First-principles data

[r2SCAN-D4//ωB97X-D3(BJ)] gas-phase dissociative electron attachment e⁻ + SiH(OEt)3 → SiH(OEt)2⁻ + OEt (remark: not checked against measurements; a structure keeps a stray imaginary mode): thermochemical threshold energy at 0 K = 3.71 eV
[LAK on r2SCAN geometries] P-4m2 Si3Ge with 2.08% of the Ge atoms replaced by P (2.5×10²⁰ cm⁻³), ordered-alloy model without spin-orbit coupling, periodic arrangement of neutral dopant atoms, undoped bulk r2SCAN cell dimensions (remark: not checked against measurements): number of free electrons per dopant = 1
[r2SCAN ΔSCF on r2SCAN+rVV10 geometries] pristine ruthenium (0001) substrate, C atom (bonded to 3 H and C) of intact adsorbed RuCpEt(CO)2, adsorbate coverage of 0.99 per nm² (remark: its lab check passed, but had no case like this; at best metastable, as a reacted form is lower; the hole is probably overscreened in this small cell; a charge-transfer final state, so the main line may lie higher): core-level C 1s binding energy (from the Fermi level, calibrated to one measured line) = 284.54 eV
[ωB97M-V//ωB97X-D3(BJ)] gas-phase dissociation SiMe3(NMe2)⁺ → SiMe3⁺ + NMe2 (remark: not checked against measurements): dissociation energy at 0 K = 2.66 eV
[r2SCAN+rVV10] SiO2(0001) (α-quartz, 9.7 geminal SiOH/nm²), etch step (*O)2SiF2 + Cl2(g) → (*O)SiClF2 + *OCl (Cl2 breaking the Si-O back bond), 1.44 nm² surface cell (remark: charges from the smooth valence density): total Bader charge of the atoms that came from the gas (at the transition state) = -0.42 e
[r²SCAN] an O vacancy near the interface of amorphous SiO2 on amorphous InGaZnO4 (model 2), 0.4 Å into the amorphous SiO2 from interface 1, total charge +2, reaction: H in the O vacancy + H on a nearby anion → the vacancy + H2 (remark: one path at one site in one model; no saddle lies above both ends; not checked against measurements): forward barrier = 1.82 eV
[optB88-vdW//PBE0-D3(BJ)] gas-phase reaction SiCl3OCH(CH2N(CH3)2)(CH3) → CH3N(CH3)CH2CHCH2 + SiCl3OH (remark: not checked against measurements): reaction enthalpy at 298 K = 76.4 kJ/mol
[HSE06+rVV10 on r2SCAN+rVV10 geometries] one Al atom on free-standing monolayer 1H-MoS2 with Nb in place of one Mo (remark: the same calculation in r2SCAN+rVV10 missed its lab check): binding energy (at its deepest site, against the free atom, positive if bound) = 3.72 eV, energy relative to the free atom (at the transition state for passing through) = 1.00 eV, energy relative to an adatom on the pristine sheet (at its deepest site) = -2.04 eV, energy relative to an adatom on the pristine sheet (at the transition state for passing through) = 2.68 eV